First-principles data

Formula, Method, Result
adsorbed C2H2 on Si-terminated tetragonal MoSi2(112), rev-vdW-DF2, "d_min(C–Si), adsorbate C to surface Si 1.84 Å; d_min(C–Mo), adsorbate C to surface Mo 2.33 Å; r_max(C–H), adsorbate-internal bonds 1.11 Å; C-C bond length of the adsorbed species 1.44 Å"
CH3C(O)CHC(CH)O(ads) on CoSi2(111) with Si termination, rev-vdW-DF2, "d_min(C–Si), adsorbate C to surface Si 1.88 Å; d_min(C–Co), adsorbate C to surface Co 2.10 Å; d_min(O–Si), adsorbate O to surface Si 1.72 Å; r_max(C–C), adsorbate-internal bonds 1.49 Å; r_max(C–O), adsorbate-internal bonds 1.37 Å"